Computed values

tetragonal Cr8Ru (space group I4/mmm) / PBEsol / heat of formation 0.05 eV per atom
orthorhombic CuAsSe (space group Pbcn) / r²SCAN / heat of formation -0.17 eV per atom
orthorhombic Ga3Se2S (space group Immm) / r²SCAN / heat of formation -0.40 eV per atom
Hg3ZnS2Se2 (space group P3m1) / PET-MAD-S 1.6 (machine-learned potential) / heat of formation -0.37 eV per atom